AlBN2 in Pm, +3.6% biaxial strain in the (100) plane
functional: DFT (LDA)
computed smallest direct gap: 3.144 eV

La-Cu-In compound LaCu2In3 in P6/mmm, No. 191
functional: HSEsol
electronic DOS in a window of about ±0.2 eV centered on the Fermi energy: 0.290 states/eV per atom
modulus of rigidity (Hill average): 45.11 GPa
modulus of elasticity (Hill average): 114.4 GPa
C11: 132.2 GPa
C12: 54.58 GPa
C13: 57.48 GPa

titanium molybdenum silicide (Ti3Mo3Si4) in Amm2, No. 38
functional: SCAN
remark: doubtful: it includes the strain energy of another functional's geometry
formation energy: -0.6 eV/atom

Pb3S2Se in I4/mmm, No. 139
functional: WC
computed smallest direct gap: 0.264 eV